Calculated properties

ZrPdAl in P6_3/mmc was studied in r²SCAN, where its volume equals 17.7 Å³ per atom.
Ti2MoB2 in P4/mbm was studied in HSE, where its volume equals 11.3 Å³ per atom.